First-principles data

At the GGA-PBE level, BaLaAu2Ge2 (P-3m1) shows a volumetric mass density of 8.51 g cm⁻³, a cohesive energy of 4.06 eV atom⁻¹ and a total DOS at the Fermi energy of 0.60 per eV per atom.

At the r²SCAN+rVV10 level, Cd4GeSe6 (Cc, no. 9) shows a volumetric mass density of 5.69 g cm⁻³, a formation energy ΔE_cp relative to the most competing phases of 1 meV atom⁻¹ and a cohesive energy of 2.94 eV atom⁻¹. In experiments on it, the density is 5.57 g/cm³ (monoclinic, experimental density).

At the r²SCAN level, Zr2Os3Ir (P63/mmc, no. 194) shows a volumetric mass density of 15.62 g cm⁻³, a formation energy ΔE_cp relative to the most competing phases of 10 meV atom⁻¹, a cohesive energy of 7.67 eV atom⁻¹ and a total DOS at the Fermi energy of 0.50 per eV per atom.

At the r²SCAN+rVV10 level, ScTe5 (Cmcm, no. 63) shows a volumetric mass density of 5.63 g cm⁻³, a formation energy ΔE_cp relative to the most competing phases of 60 meV atom⁻¹, a cohesive energy of 3.33 eV atom⁻¹ and a total DOS at the Fermi energy of 0.26 per eV per atom.

According to r²SCAN, CeEuRu6B4 (Pmmm, no. 47) has a volumetric mass density of 9.86 g cm⁻³, a formation energy ΔE_cp relative to the most competing phases of 11 meV atom⁻¹, a cohesive energy of 6.17 eV atom⁻¹ and a total DOS at the Fermi energy of 0.77 per eV per atom.

At the r²SCAN level, NaLuO2 (P63mc, no. 186) shows a volumetric mass density of 7.17 g cm⁻³, a formation energy ΔE_cp relative to the most competing phases of 58 meV atom⁻¹ and a cohesive energy of 5.78 eV atom⁻¹.

At the r²SCAN+rVV10 level, InOF (Fddd, no. 70) shows a volumetric mass density of 6.63 g cm⁻³, a formation energy ΔE_cp relative to the most competing phases of -17 meV atom⁻¹ and a cohesive energy of 4.48 eV atom⁻¹. Measurements on it find a density of 6.6 g/cm³.

According to r²SCAN, LiBiO3 (R-3, no. 148) has a volumetric mass density of 7.05 g cm⁻³, a formation energy ΔE_cp relative to the most competing phases of 47 meV atom⁻¹ and a cohesive energy of 3.77 eV atom⁻¹.

At the r²SCAN+rVV10 level, Ag3TeI (R3, no. 146) shows a volumetric mass density of 7.32 g cm⁻³, a formation energy ΔE_cp relative to the most competing phases of 24 meV atom⁻¹ and a cohesive energy of 2.82 eV atom⁻¹.

According to r²SCAN+rVV10, KCaP (P4/nmm, no. 129) has a volumetric mass density of 1.98 g cm⁻³, a formation energy ΔE_cp relative to the most competing phases of -68 meV atom⁻¹ and a cohesive energy of 3.20 eV atom⁻¹.

At the r²SCAN+rVV10 level, SrCuSb (P63/mmc, no. 194) shows a volumetric mass density of 5.88 g cm⁻³, a formation energy ΔE_cp relative to the most competing phases of -56 meV atom⁻¹ and a cohesive energy of 3.79 eV atom⁻¹.

According to r²SCAN+rVV10, beta-ScO(OH) has a volumetric mass density of 3.45 g cm⁻³ and a cohesive energy of 5.92 eV atom⁻¹. Measurements on ScO(OH) (orthorhombic, Cmcm) find a density of 3020 kg/m³, or 3.02 g/cm³.

According to r²SCAN, LaIrSi (P213) has a volumetric mass density of 9.06 g cm⁻³, a formation energy ΔE_cp relative to the most competing phases of -68 meV atom⁻¹, a cohesive energy of 6.33 eV atom⁻¹ and a total DOS at the Fermi energy of 0.30 per eV per atom.

At the r²SCAN level, SrBeO2 (I-42d, no. 122) shows a volumetric mass density of 4.75 g cm⁻³, a formation energy ΔE_cp relative to the most competing phases of 179 meV atom⁻¹ and a cohesive energy of 5.62 eV atom⁻¹.

At the r²SCAN+D4 level, β-HfNBr shows a volumetric mass density of 8.12 g cm⁻³ and a formation energy ΔE_cp relative to the most competing phases of -153 meV atom⁻¹.

According to r²SCAN, Ta4NbC5 (P63/mmc, no. 194) has a volumetric mass density of 13.08 g cm⁻³, a formation energy ΔE_cp relative to the most competing phases of 7 meV atom⁻¹, a cohesive energy of 8.31 eV atom⁻¹ and a total DOS at the Fermi energy of 0.35 per eV per atom.

According to r²SCAN+rVV10, NeWS2 (P-6m2) has a volumetric mass density of 5.86 g cm⁻³, a formation energy ΔE_cp relative to the most competing phases of 23 meV atom⁻¹ and a cohesive energy of 4.32 eV atom⁻¹.

At the GGA-PBEsol level, BiOF (P-43m, no. 215) shows a volumetric mass density of 8.98 g cm⁻³. In experiments on BiOF (zavaritskite, P4/nmm), the density is 9.21 g/cm³ (calculated from X-ray cell).

According to optB86b-vdW, ZrSnSe4 (P2/m) has a volumetric mass density of 5.62 g cm⁻³, a formation energy ΔE_cp relative to the most competing phases of 88 meV atom⁻¹ and a total DOS at the Fermi energy of 0.28 per eV per atom.

According to r²SCAN+rVV10, Tl2MoS4 (I-42m) has a volumetric mass density of 5.19 g cm⁻³, a formation energy ΔE_cp relative to the most competing phases of 72 meV atom⁻¹ and a cohesive energy of 3.83 eV atom⁻¹.

According to GGA-PBE, ThMgSb (I4/mmm, no. 139) has a volumetric mass density of 7.74 g cm⁻³, a formation energy ΔE_cp relative to the most competing phases of 39 meV atom⁻¹, a cohesive energy of 4.06 eV atom⁻¹ and a total DOS at the Fermi energy of 0.79 per eV per atom.

According to r²SCAN+rVV10, ScIrBi (Cmcm, no. 63) has a volumetric mass density of 11.06 g cm⁻³, a cohesive energy of 5.33 eV atom⁻¹ and a total DOS at the Fermi energy of 0.55 per eV per atom.

At the r²SCAN+rVV10 level, SrCaZn2F8 (I-4, no. 82) shows a volumetric mass density of 4.28 g cm⁻³, a formation energy ΔE_cp relative to the most competing phases of 23 meV atom⁻¹ and a cohesive energy of 4.65 eV atom⁻¹.

At the r²SCAN level, Y2ScAlO6 (P21/c, no. 14) shows a volumetric mass density of 5.12 g cm⁻³, a formation energy ΔE_cp relative to the most competing phases of 31 meV atom⁻¹ and a cohesive energy of 7.02 eV atom⁻¹.